| crystal | case | theory | remark | result |
|---|---|---|---|---|
| elementary step SiHI* → SiH* + I* on the Si-terminated (011) surface of IrSi (axes b < a < c) | - | optB88-vdW//rev-vdW-DF2 | the same calculation in rev-vdW-DF2 missed its lab check | activation barrier from the adsorbed reactant 0.45 eV |
| reaction MoO(acac)2* → MoO(acac)* + acac* on Mo(110) | acac: acetylacetonate | optB88-vdW//rev-vdW-DF2 | the same calculation in rev-vdW-DF2 missed its lab check; the barrier may be far too high, as the path may not begin at the reactant's lowest pose | activation barrier from the adsorbed reactant 0.38 eV |
| SiCl₂N(CH₃)₂* dissociation into SiClN(CH₃)₂* and Cl* on the Si-terminated C49-TiSi₂(021) surface (a < c < b) | - | RPBE//rev-vdW-DF2 | the barrier may be too low, as DFT didn't follow the whole path | activation barrier from the adsorbed reactant 0.44 eV |
| dissociation step *cyclo[C(CH₂CH₃)(SiCl₂)CHCHCHCH] → *EtC5H4 + *SiCl₂ on Ni₂Si(100) (δ phase, Ni-terminated, axes b < a < c) | - | optB88-vdW//rev-vdW-DF2 | the same calculation in rev-vdW-DF2 missed its lab check | activation barrier from the adsorbed reactant 1.22 eV |
| (CH₃)₃CNH₂* → CH₃C(CH₂)(CH₃)NH₂* + H* on W(110) | - | optB88-vdW//rev-vdW-DF2 | the same calculation in rev-vdW-DF2 missed its lab check | activation barrier from the adsorbed reactant 0.68 eV; energy of the transition state relative to the gas-phase reactant -0.78 eV |
| CH₃CCHCCH₂(a) → CH₃CCHCCH(a) + H(a) on CoAl(110)-Al/Co | - | optB88-vdW//rev-vdW-DF2 | the same calculation in rev-vdW-DF2 missed its lab check | activation barrier from the adsorbed reactant 0.28 eV |
| elementary step NbF₄* + * → NbF₃* + F* on NbSi₂(101̄2) with Si termination | - | RPBE//rev-vdW-DF2 | the surface itself rearranges | activation barrier from the adsorbed reactant 0.63 eV |
| the reaction HCN* → CH* + N* on Ru(0001) precovered with 9.8 CH per nm² | 1.02 nm² cell | optB88-vdW//rev-vdW-DF2 | the same calculation in rev-vdW-DF2 missed its lab check on clean surfaces' barriers | activation barrier from the adsorbed reactant 0.88 eV; reverse activation barrier from the separately adsorbed products 1.47 eV; energy of the transition state less that on the clean surface, both relative to the gas 0.82 eV |
| the reaction Mo((CH3)3CNH)(NH3)* → Mo((CH3)3CNH2)(NH2)* on Mo/N-terminated β-Mo2N(001) | - | optB88-vdW//rev-vdW-DF2 | the same calculation in rev-vdW-DF2 missed its lab check; the program warned about an electronic state; further bonds break past the saddle | activation barrier from the adsorbed reactant 1.19 eV |
| CH₃NCH₂* → CH₃NCH* + H* on Ir(111) | - | rev-vdW-DF2 | this method missed its lab check | activation barrier from the adsorbed reactant 0.66 eV; energy of the transition state relative to the gas-phase reactant -1.32 eV |
| elementary step SiH₂Cl* + * → SiH₂* + Cl* on Mo₃Si(110) with Si termination | - | r²SCAN+rVV10//rev-vdW-DF2 | the same calculation in rev-vdW-DF2 missed its lab check | activation barrier from the adsorbed reactant 0.11 eV |
| CH₂CH(a) → CH₂C(a) + H(a) on TiN(100)-N/Ti | - | optB88-vdW//rev-vdW-DF2 | the same calculation in rev-vdW-DF2 missed its lab check | activation barrier from the adsorbed reactant 1.28 eV |
| CH₃CH(CH₃)OH* → CH₃C(CH₃)OH* + H* on Co(0001) | - | RPBE//rev-vdW-DF2 | - | activation barrier from the adsorbed reactant 1.40 eV; energy of the transition state relative to the gas-phase reactant 1.48 eV |
| BCl₃* → BCl₂* + Cl* on Rh(211) | - | optB88-vdW//rev-vdW-DF2 | the same calculation in rev-vdW-DF2 missed its lab check | activation barrier from the adsorbed reactant 0.06 eV; energy of the transition state relative to the gas-phase reactant -1.67 eV |
| reaction AlH3(N(CH3)3)* → AlH2(N(CH3)3)* + H* on Al-terminated RuAl(100) precovered with 14.9 Al per nm² | 1.07 nm² cell | optB88-vdW//rev-vdW-DF2 | the same calculation in rev-vdW-DF2 missed its lab check on clean surfaces' barriers; a bond is so stretched that an adsorbate may be little more than its pieces; an adsorbed state may be short-lived; the layer is metastable | activation barrier from the adsorbed reactant 0.19 eV |
| SiH₃Cl* → SiH₃* + Cl* on Cu(111) | - | rev-vdW-DF2 | this method missed its lab check | activation barrier from the adsorbed reactant 0.32 eV; energy of the transition state relative to the gas-phase reactant -0.07 eV |
| CH₂C(O)CHCCH* → CH₂C(O)CHCC* + H* on the Sc/Si-terminated ScSi(010) surface (lattice constants c < a < b) | - | RPBE//rev-vdW-DF2 | - | activation barrier from the adsorbed reactant 1.09 eV |
| decomposition of surface-bound cyclopentadienyl into an adsorbed CCHCHCHCH ring and one hydrogen adatom on the silicon-terminated (111) face of NiSi₂ | - | rev-vdW-DF2 | this method missed its lab check | activation barrier from the adsorbed reactant 1.33 eV |
| SiIN(C(CH₃)(NCH₃))(CH₃)* → Me-amd* + SiI* on the Co/Si-terminated CoSi(100) surface | Me-amd: N,N'-dimethylacetamidinate | rev-vdW-DF2 | this method missed its lab check; an adsorbate has partly split; close to its periodic image, so may depend on the cell's size | activation barrier from the adsorbed reactant 0.06 eV |
| scission of surface-bound Al(C₂H₅)Cl₂ into surface-bound AlCl₂ and C₂H₅ on the Al/Sc termination of Al₃Sc(111) | - | optB88-vdW//rev-vdW-DF2 | the same calculation in rev-vdW-DF2 missed its lab check | activation barrier from the adsorbed reactant 0.87 eV; energy of the transition state relative to the gas-phase reactant -0.99 eV |
| the reaction SiH3CH3* → SiH2CH3* + H* on Ru/Si-terminated CsCl-type RuSi(110) | - | r²SCAN+rVV10//rev-vdW-DF2 | the same calculation in rev-vdW-DF2 missed its lab check; it probably has a faster way to split | activation barrier from the adsorbed reactant 0.45 eV; energy of the transition state relative to the gas-phase reactant -1.41 eV |
| elementary step SiClI₃* + * → SiI₃* + Cl* on TaSi₂(101̄2) with Si termination | - | rev-vdW-DF2 | this method missed its lab check; the path may rise further; only an estimate, as no saddle converged; further bonds break past the saddle | activation barrier from the adsorbed reactant 0.23 eV; energy of the transition state relative to the gas-phase reactant -0.50 eV |
| the reaction AlClF2* → AlF2* + Cl* on Al/Ni-terminated NiAl(110) | - | r²SCAN+rVV10//rev-vdW-DF2 | the same calculation in rev-vdW-DF2 missed its lab check; the saddle has no imaginary mode on a rigid slab | activation barrier from the adsorbed reactant 0.56 eV; energy of the transition state relative to the gas-phase reactant -1.63 eV |
| loss of one O atom from adsorbed CH₃N(CH₃)CH₂CH(CH₂)O to the surface, forming CH₃N(CH₃)CH₂CHCH₂* and O*, on Al-terminated CuAl₂(001) (θ phase) | - | rev-vdW-DF2 | this method missed its lab check; the surface itself rearranges | activation barrier from the adsorbed reactant 0.33 eV |
| elementary step CHCHC* + * → CHCC* + H* on Al₃Ti(110) with Al termination | - | RPBE//rev-vdW-DF2 | the surface itself rearranges; the saddle is mainly another motion than the bond's breaking | activation barrier from the adsorbed reactant 1.22 eV |
| the reaction Ta(NH)F3* → Ta(NH)F2* + F* on N-terminated ε-TaN(10-11) | - | optB88-vdW//rev-vdW-DF2 | the same calculation in rev-vdW-DF2 missed its lab check; an earlier saddle may be higher | activation barrier from the adsorbed reactant 0.40 eV |